Computed values

Q: What does vdW-DF-cx give for a free-standing 2D crystal of Bi₂MnTe₄ (bilayer, parallel stacking, Te over Te)?
A: The ionization potential (IP) is 4.6 eV.

Task: estimate the r²SCAN result for a free-standing 2D crystal of Bi₂SeTe₂ (bilayer, parallel stacking, Te over Se).
Answer: ionization potential (IP) 5.2 eV